Relaxed structures from a DFT study of an N vacancy near the interface of HfO2 on GaN(0001)

They can include metastable forms and reference structures, such as a clean host or a free molecule. Learned potentials proposed many of the starting structures, and made any amorphous part.

A periodic cell (Ga75H4Hf36N74O73, charge +3), relaxed in HSE06:
262
Lattice="11.4785 0 0 -0.4415 11.47 0 0.3635 -0.1144 23.3649" pbc="T T T"
N 6.721 0.425 0.086
N 8.948 2.607 0.089
N 5.776 3.388 0.088
N 2.568 3.979 0.117
N 4.893 6.389 0.128
N 10.257 7.877 0.11
N 0.996 10.257 0.14
N 0.569 1.597 0.189
N 10.977 4.724 0.154
N 1.839 7.032 0.161
N 6.997 8.639 0.211
N 4.17 9.352 0.224
N 8.007 5.641 0.268
N 9.327 10.933 0.325
N 3.667 0.988 0.359
Ga 4.369 4.576 0.71
Ga 0.561 8.433 0.674
Ga 8.813 9.085 0.687
Ga 2.809 10.605 0.738
Ga 8.482 0.852 0.777
Ga 10.73 2.914 0.806
Ga 7.546 3.792 0.768
Ga 1.259 5.258 0.778
Ga 9.831 6.105 0.799
Ga 5.845 10.086 0.831
Ga 5.393 1.634 0.856
Ga 2.246 2.206 0.886
Ga 6.631 6.863 0.937
Ga 3.566 7.615 0.874
Ga -0.348 11.398 0.971
N 4.444 4.578 2.722
N 8.871 9.149 2.712
N 8.469 0.766 2.752
N 5.384 1.546 2.797
N 2.27 2.256 2.833
N 10.675 3.008 2.79
N 7.576 3.817 2.753
N 1.357 5.303 2.758
N 9.772 6.094 2.771
N 3.594 7.624 2.816
N 0.515 8.395 2.768
N 5.829 9.981 2.797
N 2.749 10.68 2.752
N 6.67 6.859 2.85
N -0.383 11.43 2.88
Ga 1.833 7.07 3.315
Ga 10.179 7.887 3.296
Ga 0.999 10.194 3.339
Ga 6.714 0.279 3.411
Ga 3.622 0.992 3.385
Ga 0.503 1.763 3.444
Ga 8.9 2.538 3.391
Ga 5.799 3.338 3.373
Ga 2.704 4.052 3.384
Ga 11.081 4.8 3.387
Ga 8.015 5.583 3.411
Ga 4.9 6.329 3.411
Ga 7.124 8.669 3.39
Ga 4.068 9.423 3.378
Ga 9.301 10.919 3.391
N 5.806 3.312 5.341
N 10.193 7.881 5.349
N 6.706 0.239 5.364
N 3.608 0.991 5.352
N 0.496 1.766 5.399
N 8.9 2.526 5.369
N 2.707 4.064 5.361
N 11.092 4.824 5.373
N 8.018 5.593 5.38
N 4.916 6.353 5.373
N 1.835 7.093 5.357
N 7.134 8.65 5.367
N 4.048 9.403 5.356
N 0.961 10.188 5.372
N 9.325 10.923 5.364
Ga 0.5 8.387 5.498
Ga 5.382 1.517 5.945
Ga 11.519 -0.017 5.961
Ga 8.46 0.742 6
Ga 2.278 2.266 5.954
Ga 10.651 3.045 6.01
Ga 7.573 3.798 5.971
Ga 4.48 4.568 5.972
Ga 1.374 5.312 5.978
Ga 9.777 6.092 5.986
Ga 6.685 6.87 5.983
Ga 3.604 7.631 5.964
Ga 8.881 9.162 5.998
Ga 5.812 9.928 5.978
Ga 2.745 10.682 5.956
N 11.512 -0.005 7.932
N 5.399 1.495 7.893
N 2.274 2.247 7.912
N 7.582 3.783 7.931
N 4.487 4.569 7.927
N 3.594 7.631 7.945
N 5.786 9.918 7.939
N 2.732 10.67 7.919
N 8.472 0.714 7.961
N 10.656 3.07 7.994
N 1.371 5.316 7.964
N 9.785 6.101 7.972
N 6.697 6.877 7.961
N 8.891 9.165 7.978
Ga 3.662 1.033 8.53
Ga 5.81 3.269 8.533
Ga 2.753 3.99 8.55
Ga 6.696 0.22 8.588
Ga 0.508 1.813 8.59
Ga 8.883 2.495 8.583
Ga 7.968 5.543 8.584
Ga 4.963 6.327 8.598
Ga 7.065 8.676 8.642
Ga 4.051 9.411 8.617
Ga 11.089 4.84 8.674
Ga 2.117 6.833 8.748
Ga 1.035 10.573 8.677
Ga 9.336 10.94 8.671
Ga 9.801 7.77 8.81
N 3.634 0.99 10.441
N 6.695 0.193 10.526
N 0.556 1.748 10.547
N 8.884 2.471 10.541
N 5.806 3.249 10.452
N 2.757 4.022 10.477
N 7.982 5.576 10.526
N 0.935 10.187 10.487
N 4.875 6.345 10.551
N 1.807 7.094 10.584
N 10.178 7.862 10.635
N 7.121 8.668 10.587
N 4.032 9.401 10.552
N 9.369 10.924 10.619
N 11.102 4.842 10.665
Ga 2.363 2.244 11.14
Ga 10.657 3.002 11.087
Ga 7.54 3.764 11.066
Ga 4.522 4.514 11.146
Ga 0.474 8.435 11.115
Ga 2.744 10.71 11.124
Ga 8.424 0.672 11.197
Ga 5.391 1.487 11.164
Ga 1.459 5.224 11.199
Ga 6.67 6.88 11.165
Ga 3.599 7.652 11.244
Ga 11.551 -0.012 11.297
Ga 5.775 9.942 11.294
Ga 9.691 6.064 11.357
Ga 8.852 9.176 11.395
O 5.329 1.264 12.947
O 10.586 2.773 12.919
O 7.519 3.664 12.916
H 8.871 9.223 12.94
O 2.477 11.024 12.867
O 2.474 2.372 13.004
O 4.8 4.224 12.954
O 2.077 5.279 12.954
O 6.402 6.876 12.982
O 0.64 8.614 12.951
O 0.314 0.081 13.128
O 8.291 0.606 13.099
O 9.235 6.238 13.091
O 3.395 7.857 13.083
O 5.634 9.904 13.131
Hf 8.811 2.457 13.937
Hf 1.528 7.046 13.919
Hf 0.691 1.947 14.013
Hf 6.47 5.086 14.109
Hf 3.905 0.827 14.186
Hf 5.15 8.03 14.213
Hf 3.386 4.357 14.394
Hf 1.215 10.202 14.356
O 4.727 6.031 14.627
O 11.438 5.981 14.677
Hf 6.878 11.085 14.669
Hf 9.433 6.195 15.044
O 6.823 9.002 14.979
O 1.866 0.8 15.145
O 8.929 4.106 15.062
O 1.49 3.431 15.182
O 3.07 10.456 15.166
O 10.45 1.858 15.372
O 2.427 5.936 15.426
O 5.55 0.391 15.55
O 7.735 1.689 15.518
O 3.96 2.529 15.457
O 1.423 8.307 15.464
O 7.432 6.307 15.572
O 6 4.085 15.776
O 11.313 10.173 15.806
O 8.543 10.733 15.878
O 4.279 8.378 16.109
O 9.692 7.941 16.239
Hf 0.708 4.953 16.331
Hf 10.711 0.186 16.694
Hf 6.01 2.22 16.721
Hf 7.838 8.855 16.672
Hf 9.372 3.155 16.922
O 9.998 5.267 16.85
Hf 4.181 10.382 16.861
Hf 2.986 7.117 17.035
Hf 2.53 2.214 17.069
O 6.233 10.177 17.12
Hf 0.005 8.597 17.187
O 2.455 4.353 17.335
O 4.652 5.868 17.331
Hf 6.673 5.467 17.427
O 0.752 6.606 17.491
O 0.842 1.219 17.552
O 7.532 3.457 17.575
O 11.39 3.625 17.623
O 3.548 0.515 17.718
O 6.9 7.505 17.902
O 2.077 8.9 17.864
O 9.801 1.457 18.041
O 4.423 2.816 18.114
O 10.633 10.211 18.194
O 6.123 0.919 18.359
O 8.204 9.57 18.668
Hf 3.831 4.716 18.808
O 8.425 5.813 18.805
O 4.43 9.848 18.849
Hf 10.391 5.63 18.863
O 3.064 6.707 19.1
O 10.492 7.656 19.12
Hf 11.522 2.271 19.197
O 5.868 4.837 19.249
Hf 6.388 10.566 19.157
O 2.115 2.779 19.325
Hf 4.344 1.12 19.634
O 10.06 3.729 19.632
Hf 7.9 7.588 19.72
Hf 2.862 8.932 19.726
Hf 9.651 10.477 19.956
O 11.419 0.561 20.304
O 8.371 0.161 20.425
O 6.443 8.917 20.434
O 2.359 10.72 20.369
O 5.73 0.046 20.743
O 5.552 2.491 20.706
O 1.338 5.139 20.8
O 1.368 7.915 20.869
O 3.896 4.698 20.957
O 9.049 8.731 20.987
O 10.058 5.905 21.064
O 4.005 7.937 21.139
Hf 6.157 4.392 21.154
O 6.883 6.457 21.182
O 2.946 1.491 21.321
O 11.66 2.85 21.288
O 7.934 3.406 21.279
Hf 10.854 7.831 21.281
O 11.159 9.87 21.264
Hf 2.129 3.352 21.426
Hf 2.646 6.442 21.423
Hf 7.106 1.329 21.487
Hf 1.442 -0.048 21.602
Hf 9.986 3.93 21.66
Hf 5.786 8.025 22.052
H 8.259 5.762 22.643
H 3.974 0.987 22.708
H 9.803 10.826 22.682

A periodic cell (Ga75H4Hf36N74O73, charge +2, net moment 1 μB), relaxed in HSE06:
262
Lattice="11.4785 0 0 -0.4415 11.47 0 0.3635 -0.1144 23.3649" pbc="T T T"
N 6.721 0.424 0.087
N 8.95 2.605 0.091
N 5.776 3.385 0.088
N 2.568 3.978 0.118
N 4.892 6.389 0.129
N 10.253 7.874 0.104
N 0.995 10.256 0.129
N 0.569 1.593 0.195
N 10.977 4.723 0.158
N 1.839 7.028 0.153
N 6.998 8.637 0.212
N 4.168 9.349 0.225
N 8.007 5.64 0.273
N 9.329 10.929 0.331
N 3.667 0.984 0.365
Ga 4.37 4.574 0.714
Ga 0.558 8.431 0.682
Ga 8.815 9.08 0.702
Ga 2.804 10.602 0.75
Ga 8.484 0.849 0.781
Ga 10.732 2.913 0.815
Ga 7.546 3.791 0.774
Ga 1.26 5.26 0.787
Ga 9.832 6.107 0.811
Ga 5.843 10.083 0.837
Ga 5.393 1.632 0.862
Ga 2.246 2.204 0.892
Ga 6.631 6.862 0.941
Ga 3.561 7.612 0.882
Ga -0.342 11.392 0.98
N 4.444 4.577 2.723
N 0.515 8.394 2.731
N 8.878 9.142 2.722
N 8.47 0.764 2.754
N 5.382 1.544 2.801
N 2.27 2.258 2.835
N 10.676 3.005 2.793
N 7.576 3.817 2.755
N 1.357 5.311 2.763
N 9.775 6.099 2.779
N 3.585 7.623 2.82
N 5.829 9.979 2.799
N 2.74 10.674 2.759
N 6.668 6.858 2.851
N -0.378 11.421 2.887
Ga 1.814 7.088 3.344
Ga 10.205 7.892 3.328
Ga 6.713 0.277 3.417
Ga 3.617 0.988 3.393
Ga 8.9 2.537 3.399
Ga 5.798 3.338 3.381
Ga 2.701 4.056 3.391
Ga 11.082 4.8 3.396
Ga 8.016 5.586 3.418
Ga 4.894 6.332 3.417
Ga 7.127 8.667 3.398
Ga 4.065 9.421 3.386
Ga 0.992 10.165 3.37
Ga 9.304 10.917 3.398
Ga 0.505 1.756 3.451
N 5.805 3.312 5.345
N 6.704 0.24 5.367
N 3.605 0.992 5.355
N 0.498 1.762 5.402
N 8.899 2.527 5.371
N 2.706 4.066 5.362
N 11.091 4.82 5.374
N 8.015 5.594 5.381
N 4.913 6.354 5.374
N 1.827 7.101 5.363
N 10.207 7.883 5.36
N 7.135 8.648 5.368
N 4.05 9.405 5.358
N 0.96 10.176 5.38
N 9.324 10.924 5.365
Ga 0.502 8.385 5.718
Ga 11.522 -0.022 5.974
Ga 8.46 0.742 6.004
Ga 5.378 1.516 5.955
Ga 2.278 2.268 5.966
Ga 10.654 3.041 6.018
Ga 7.573 3.801 5.981
Ga 4.478 4.571 5.98
Ga 1.373 5.315 5.989
Ga 9.777 6.091 5.994
Ga 6.681 6.87 5.994
Ga 3.601 7.633 5.978
Ga 8.883 9.16 6.007
Ga 5.814 9.926 5.986
Ga 2.744 10.682 5.971
N 11.525 -0.022 7.937
N 5.388 1.494 7.9
N 2.274 2.264 7.917
N 7.583 3.792 7.938
N 4.485 4.572 7.928
N 3.579 7.634 7.949
N 5.798 9.914 7.942
N 2.724 10.671 7.927
N 8.47 0.717 7.962
N 10.664 3.053 7.998
N 1.368 5.335 7.966
N 9.781 6.1 7.971
N 6.68 6.877 7.964
N 8.897 9.159 7.977
Ga 3.636 1.023 8.534
Ga 5.806 3.272 8.533
Ga 2.74 4.027 8.548
Ga 6.692 0.219 8.586
Ga 0.524 1.778 8.593
Ga 8.885 2.499 8.582
Ga 7.975 5.568 8.586
Ga 4.925 6.339 8.599
Ga 7.092 8.665 8.641
Ga 4.052 9.412 8.606
Ga 0.991 10.368 8.617
Ga 11.089 4.836 8.657
Ga 1.948 6.998 8.67
Ga 9.98 7.817 8.739
Ga 9.342 10.937 8.656
N 3.635 1 10.448
N 6.694 0.197 10.526
N 8.885 2.476 10.544
N 5.807 3.252 10.454
N 2.757 4.03 10.476
N 7.979 5.581 10.529
N 4.029 9.409 10.547
N 0.934 10.189 10.489
N 0.558 1.754 10.553
N 4.875 6.35 10.554
N 1.798 7.109 10.578
N 10.184 7.87 10.619
N 7.117 8.672 10.586
N 9.371 10.929 10.608
N 11.101 4.847 10.653
Ga 2.363 2.256 11.134
Ga 10.662 3.011 11.079
Ga 7.54 3.772 11.06
Ga 4.521 4.521 11.132
Ga 0.472 8.442 11.121
Ga 2.729 10.716 11.103
Ga 8.429 0.671 11.183
Ga 5.391 1.49 11.161
Ga 1.461 5.25 11.164
Ga 6.666 6.886 11.158
Ga 3.582 7.654 11.216
Ga 11.561 -0.014 11.275
Ga 9.694 6.084 11.329
Ga 5.771 9.941 11.282
Ga 8.86 9.171 11.368
O 10.587 2.777 12.915
O 7.514 3.671 12.918
O 4.793 4.221 12.946
O 2.061 5.279 12.943
H 8.874 9.229 12.916
O 2.484 11.026 12.861
O 5.341 1.267 12.951
O 2.48 2.387 13.009
O 6.403 6.881 12.983
O 0.634 8.619 12.968
O 0.32 0.082 13.12
O 8.295 0.606 13.092
O 9.254 6.245 13.078
O 3.39 7.859 13.072
O 5.636 9.909 13.127
Hf 8.809 2.461 13.919
Hf 1.528 7.047 13.91
Hf 0.688 1.939 14
Hf 6.445 5.088 14.1
Hf 3.908 0.826 14.177
Hf 5.142 8.032 14.197
Hf 1.218 10.203 14.346
Hf 3.356 4.348 14.36
O 4.71 6.028 14.616
Hf 6.875 11.085 14.647
O 11.438 5.986 14.683
Hf 9.43 6.192 15.026
O 6.815 9.005 14.979
O 1.868 0.802 15.142
O 8.957 4.1 15.054
O 1.48 3.424 15.187
O 3.074 10.456 15.162
O 10.452 1.846 15.365
O 2.42 5.924 15.422
O 5.554 0.388 15.547
O 7.735 1.694 15.507
O 3.96 2.532 15.45
O 1.432 8.3 15.467
O 7.431 6.297 15.562
O 6.01 4.085 15.778
O 11.316 10.171 15.8
O 8.539 10.735 15.873
O 4.279 8.377 16.105
O 9.689 7.942 16.23
Hf 0.701 4.954 16.331
Hf 10.712 0.184 16.687
Hf 6.013 2.22 16.712
Hf 7.837 8.861 16.666
Hf 9.374 3.15 16.909
O 9.988 5.27 16.852
Hf 4.182 10.381 16.858
Hf 2.984 7.117 17.021
Hf 2.53 2.215 17.056
O 6.229 10.171 17.129
Hf 0.001 8.592 17.177
O 2.443 4.35 17.345
O 4.653 5.865 17.323
Hf 6.676 5.462 17.419
O 0.842 1.221 17.547
O 0.748 6.606 17.492
O 7.538 3.452 17.573
O 11.38 3.626 17.626
O 3.549 0.515 17.713
O 6.908 7.501 17.894
O 2.073 8.898 17.861
O 9.803 1.452 18.037
O 4.423 2.818 18.107
O 10.631 10.206 18.189
O 6.12 0.92 18.356
O 8.2 9.572 18.668
Hf 3.83 4.72 18.804
O 8.417 5.802 18.816
O 4.424 9.849 18.85
Hf 10.382 5.622 18.863
O 3.066 6.71 19.089
O 10.472 7.648 19.118
Hf 11.525 2.267 19.197
O 5.868 4.836 19.244
Hf 6.382 10.566 19.16
O 2.121 2.761 19.328
Hf 4.34 1.129 19.626
O 10.065 3.723 19.643
Hf 7.899 7.587 19.715
Hf 2.857 8.927 19.721
Hf 9.649 10.475 19.952
O 11.413 0.56 20.304
O 8.366 0.161 20.427
O 6.439 8.914 20.433
O 2.348 10.713 20.366
O 5.724 0.05 20.741
O 5.551 2.494 20.702
O 1.347 5.129 20.792
O 1.362 7.905 20.861
O 3.901 4.699 20.955
O 9.044 8.732 20.986
O 10.061 5.9 21.069
O 4.003 7.933 21.137
Hf 6.159 4.396 21.151
O 6.881 6.457 21.182
O 2.95 1.483 21.325
O 11.668 2.846 21.293
O 7.934 3.405 21.281
Hf 10.848 7.829 21.285
O 11.156 9.868 21.259
Hf 2.135 3.347 21.429
Hf 2.644 6.44 21.427
Hf 7.102 1.33 21.49
Hf 1.441 -0.054 21.606
Hf 9.991 3.926 21.669
Hf 5.783 8.023 22.058
H 8.264 5.761 22.648
H 3.974 0.98 22.714
H 9.805 10.818 22.688

A periodic cell (Ga75H4Hf36N74O73, charge +1), relaxed in HSE06:
262
Lattice="11.4785 0 0 -0.4415 11.47 0 0.3635 -0.1144 23.3649" pbc="T T T"
N 6.723 0.423 0.087
N 8.954 2.604 0.093
N 5.779 3.382 0.088
N 2.57 3.978 0.12
N 4.893 6.39 0.131
N 10.253 7.872 0.102
N 0.997 10.254 0.124
N 0.572 1.591 0.2
N 10.979 4.723 0.163
N 1.839 7.026 0.152
N 7.002 8.637 0.214
N 4.168 9.347 0.226
N 8.011 5.639 0.278
N 9.333 10.926 0.338
N 3.669 0.98 0.37
Ga 4.374 4.573 0.72
Ga 0.558 8.429 0.695
Ga 8.821 9.076 0.72
Ga 8.487 0.847 0.786
Ga 10.736 2.911 0.824
Ga 7.549 3.789 0.78
Ga 1.263 5.261 0.799
Ga 9.836 6.109 0.825
Ga 5.844 10.08 0.843
Ga 2.801 10.598 0.763
Ga 5.394 1.629 0.868
Ga 2.249 2.203 0.9
Ga 6.632 6.862 0.946
Ga 3.558 7.61 0.893
Ga -0.334 11.388 0.991
N 4.446 4.577 2.725
N 0.517 8.393 2.717
N 8.887 9.135 2.732
N 8.472 0.763 2.756
N 5.383 1.543 2.804
N 2.272 2.259 2.839
N 10.68 3.003 2.797
N 7.578 3.817 2.758
N 1.359 5.318 2.77
N 9.78 6.104 2.789
N 3.58 7.622 2.827
N 5.831 9.977 2.801
N 2.734 10.669 2.766
N 6.668 6.857 2.854
N -0.371 11.414 2.894
Ga 6.715 0.276 3.424
Ga 3.615 0.983 3.402
Ga 8.903 2.537 3.406
Ga 5.799 3.337 3.389
Ga 2.7 4.06 3.4
Ga 11.086 4.8 3.406
Ga 8.021 5.589 3.426
Ga 4.892 6.334 3.425
Ga 1.802 7.102 3.382
Ga 10.227 7.895 3.369
Ga 7.133 8.666 3.407
Ga 4.064 9.421 3.397
Ga 0.988 10.143 3.408
Ga 9.309 10.915 3.407
Ga 0.508 1.75 3.46
N 5.806 3.313 5.349
N 6.705 0.241 5.37
N 3.605 0.991 5.359
N 0.5 1.759 5.405
N 8.901 2.528 5.374
N 2.706 4.068 5.365
N 11.092 4.816 5.377
N 8.017 5.596 5.383
N 4.913 6.356 5.376
N 1.818 7.112 5.375
N 10.228 7.887 5.377
N 7.139 8.648 5.37
N 4.054 9.407 5.361
N 0.96 10.159 5.393
N 9.327 10.926 5.367
Ga 0.508 8.385 5.942
Ga 11.531 -0.03 5.986
Ga 8.463 0.741 6.008
Ga 5.377 1.515 5.964
Ga 2.279 2.27 5.975
Ga 10.659 3.039 6.026
Ga 7.575 3.805 5.989
Ga 4.478 4.573 5.986
Ga 1.374 5.324 6
Ga 9.782 6.096 6.003
Ga 6.681 6.871 6.002
Ga 3.595 7.634 5.99
Ga 8.892 9.156 6.014
Ga 5.816 9.924 5.992
Ga 2.739 10.68 5.986
N 5.382 1.493 7.905
N 2.276 2.276 7.921
N 7.586 3.8 7.943
N 4.485 4.575 7.93
N 5.809 9.912 7.945
N 2.714 10.667 7.935
N 11.099 11.427 7.942
N 8.47 0.72 7.963
N 10.671 3.041 8.001
N 1.367 5.358 7.969
N 9.784 6.106 7.971
N 6.671 6.877 7.966
N 3.561 7.637 7.954
N 8.911 9.153 7.977
Ga 3.617 1.01 8.533
Ga 5.804 3.275 8.53
Ga 2.728 4.055 8.542
Ga 6.691 0.219 8.582
Ga 0.535 1.748 8.59
Ga 8.889 2.503 8.58
Ga 11.093 4.837 8.641
Ga 7.988 5.59 8.584
Ga 4.898 6.354 8.594
Ga 1.808 7.138 8.596
Ga 7.117 8.659 8.635
Ga 4.052 9.412 8.594
Ga 0.954 10.188 8.559
Ga 9.351 10.932 8.642
Ga 10.137 7.858 8.673
N 6.696 0.201 10.524
N 3.636 1.008 10.451
N 8.887 2.481 10.547
N 5.809 3.255 10.453
N 2.756 4.038 10.473
N 7.977 5.587 10.528
N 4.03 9.416 10.541
N 0.933 10.184 10.477
N 0.562 1.757 10.555
N 11.1 4.851 10.642
N 4.873 6.356 10.553
N 1.788 7.125 10.561
N 10.194 7.878 10.595
N 7.117 8.675 10.583
N 9.374 10.934 10.598
Ga 2.364 2.267 11.123
Ga 10.668 3.018 11.068
Ga 7.543 3.781 11.053
Ga 4.519 4.527 11.117
Ga 1.462 5.278 11.128
Ga 6.663 6.891 11.147
Ga 0.47 8.447 11.128
Ga 2.713 10.719 11.08
Ga 11.573 -0.02 11.249
Ga 8.434 0.67 11.169
Ga 5.391 1.492 11.155
Ga 3.565 7.658 11.187
Ga 9.699 6.105 11.301
Ga 8.872 9.165 11.34
Ga 5.77 9.941 11.269
O 10.589 2.78 12.91
O 7.511 3.679 12.917
O 4.787 4.22 12.937
O 2.05 5.28 12.93
H 8.879 9.231 12.892
O 2.491 11.027 12.853
O 5.352 1.271 12.951
O 2.486 2.397 13.01
O 6.403 6.886 12.982
O 0.628 8.623 12.983
O 0.329 0.081 13.109
O 8.3 0.605 13.084
O 9.272 6.252 13.065
O 3.386 7.862 13.062
O 5.64 9.915 13.121
Hf 8.809 2.465 13.901
Hf 1.53 7.047 13.899
Hf 0.687 1.932 13.985
Hf 6.425 5.091 14.089
Hf 3.912 0.824 14.166
Hf 5.136 8.036 14.181
Hf 3.332 4.34 14.331
Hf 1.223 10.204 14.335
O 4.697 6.03 14.606
Hf 6.875 11.085 14.626
O 11.439 5.989 14.687
O 8.985 4.096 15.044
Hf 9.429 6.189 15.008
O 6.809 9.007 14.979
O 1.871 0.804 15.137
O 1.473 3.418 15.188
O 3.079 10.456 15.158
O 10.455 1.835 15.356
O 3.962 2.531 15.443
O 2.415 5.914 15.418
O 5.56 0.386 15.543
O 7.737 1.701 15.496
O 1.442 8.293 15.469
O 7.431 6.287 15.553
O 6.016 4.084 15.776
O 11.321 10.168 15.795
O 8.536 10.736 15.868
O 4.281 8.377 16.101
O 9.686 7.944 16.222
Hf 0.696 4.953 16.329
Hf 10.714 0.183 16.679
Hf 6.016 2.219 16.701
Hf 7.837 8.867 16.66
Hf 9.377 3.145 16.895
O 9.979 5.272 16.854
Hf 4.184 10.381 16.855
Hf 2.531 2.216 17.044
Hf 2.982 7.118 17.008
O 6.226 10.165 17.137
Hf -0.001 8.588 17.168
O 4.654 5.862 17.316
O 2.434 4.347 17.351
Hf 6.678 5.458 17.412
O 0.843 1.222 17.543
O 0.744 6.604 17.491
O 7.544 3.449 17.567
O 11.371 3.625 17.625
O 3.55 0.516 17.708
O 6.917 7.497 17.887
O 2.07 8.896 17.858
O 9.806 1.448 18.031
O 4.425 2.821 18.1
O 10.63 10.201 18.185
O 6.119 0.92 18.351
O 8.197 9.573 18.668
Hf 3.829 4.725 18.8
O 8.41 5.793 18.826
O 4.419 9.848 18.85
Hf 10.373 5.615 18.863
O 3.068 6.712 19.077
O 10.457 7.641 19.117
Hf 11.529 2.265 19.196
O 5.869 4.837 19.24
Hf 6.378 10.565 19.163
O 2.128 2.749 19.329
Hf 4.34 1.139 19.618
O 10.072 3.719 19.652
Hf 7.9 7.588 19.712
Hf 2.855 8.919 19.717
Hf 9.649 10.474 19.949
O 11.41 0.559 20.303
O 8.365 0.161 20.429
O 6.436 8.911 20.434
O 2.338 10.702 20.365
O 5.722 0.055 20.739
O 5.553 2.497 20.697
O 1.359 5.12 20.79
O 1.359 7.894 20.858
O 3.907 4.7 20.954
O 9.042 8.732 20.985
Hf 6.162 4.399 21.147
O 10.066 5.896 21.073
O 4.003 7.926 21.134
O 6.882 6.457 21.182
O 2.955 1.476 21.327
O 11.676 2.843 21.297
O 7.936 3.404 21.282
Hf 10.844 7.826 21.29
O 11.155 9.865 21.255
Hf 2.141 3.342 21.435
Hf 2.644 6.438 21.437
Hf 7.101 1.332 21.493
Hf 1.442 -0.059 21.611
Hf 9.999 3.922 21.679
Hf 5.781 8.023 22.065
H 3.974 0.972 22.718
H 8.272 5.76 22.653
H 9.809 10.807 22.694
